With r2SCAN+rVV10 with spin–orbit coupling, we obtain for In adatom on free-standing monolayer InSe (remark: depends on the cell's size; such values missed their lab check) a transition level ε(0/-) measured from the VBM of 2.21 eV, a transition level ε(0/-) measured down from the CBM of -0.17 eV and a vacuum-referenced (0/-1) charge transition level of -4.03 eV.
With DD-RSH-CAM, we obtain for a phosphorus interstitial (P$_\text{i}$) in rutile MgF$_{2}$ (remark: a lower state may be missing; the host's gap may be too wide; this method missed its lab check) a transition level ε(0/-) measured from the VBM of 9.79 eV, a transition level ε(0/-) measured down from the CBM of 4.41 eV, a transition level ε(-/3-) measured from the VBM of 11.72 eV and a transition level ε(-/3-) measured down from the CBM of 2.49 eV.